Crystal; System; Functional; Remark; Shortest Mo–Mo bond [Å]; Longest Mo-Mo bond distance [Å]; Molybdenum–chlorine bond distance to the adsorbate [Å]; Molybdenum–titanium bond distance to the adsorbate [Å]
clean Mo(110); "surface Mo atom (bonded to 10 Mo, and to Cl and Ti of the adsorbate; 0.1 Å below the adsorbate-free surface's top heavy atom; one of 2 alike) beside intact adsorbed TiCl4, coverage 0.89 × 10¹⁴ cm⁻²"; r2SCAN+rVV10; "partly dissociated, with a bond stretched by over 18%; at best metastable, as a reacted form is lower"; 2.61; 3.19; 2.53; 2.56